Simulation summary

At the LDA level, orthorhombic MgZnF4 (space group Cmmm) (remark: doubtful) shows a lowest Γ-point phonon frequency excluding acoustic modes (imaginary reported as negative) of 57.36 1/cm.

At the PBEsol level, tetragonal Al5P4As (space group I-4) ((001) in-plane biaxial strain of -2%) shows a lowest Γ-point phonon frequency excluding acoustic modes (imaginary reported as negative) of 132.8 1/cm, a mean electronic dielectric constant ε∞ of 8.561 and a static refractive index n(0) averaged over directions of 2.926.

At the PBEsol level, monoclinic Ge3SiO8 (space group P2/m) shows a lowest Γ-point phonon frequency excluding acoustic modes (imaginary reported as negative) of 164.6 1/cm, a mean electronic dielectric constant ε∞ of 4.125 and a static refractive index n(0) averaged over directions of 2.031.

At the PET-OMat-S (machine-learned potential) level, tetragonal HfO2 (space group P4_2/mnm) (with the lattice vectors of VO2) (remark: doubtful: it relaxed to a cell whose proportions differ from the given one's by over 8%) shows a lowest Γ-point phonon frequency excluding acoustic modes (imaginary reported as negative) of -239.7 1/cm.

According to PW91, a two-dimensional (2D) nanosheet of HfSSe has a lowest Γ-point phonon frequency excluding acoustic modes (imaginary reported as negative) of 101.6 1/cm.

At the SevenNet-l3i5 (machine-learned potential) level, orthorhombic HfZrVN3 (space group Imm2) shows a lowest Γ-point phonon frequency excluding acoustic modes (imaginary reported as negative) of 127.5 1/cm.

At the PET-OMat-S (machine-learned potential) level, orthorhombic ZrCoGe2 (space group Pmc2_1) shows a lowest Γ-point phonon frequency excluding acoustic modes (imaginary reported as negative) of 38.04 1/cm.

At the WC level, rhombohedral CoCu (space group R-3m) shows a lowest Γ-point phonon frequency excluding acoustic modes (imaginary reported as negative) of 131.1 1/cm.

At the PBE level, MgZnO2 (space group Cmmm) (+1.6% biaxial strain in the (001) plane) shows a lowest Γ-point phonon frequency excluding acoustic modes (imaginary reported as negative) of 75.36 1/cm.

According to PBE, trigonal Ge5Si3 (space group P3m1) has a lowest Γ-point phonon frequency excluding acoustic modes (imaginary reported as negative) of 51.71 1/cm.

At the PET-OMat-S (machine-learned potential) level, a two-dimensional (2D) nanosheet of GeBi2Te4 (biaxial strain ε∥ = +4%) shows a lowest Γ-point phonon frequency excluding acoustic modes (imaginary reported as negative) of 20.43 1/cm.

At the r2SCAN level, hexagonal HfN (space group P6_3/mmc) shows a lowest Γ-point phonon frequency excluding acoustic modes (imaginary reported as negative) of 130.6 1/cm.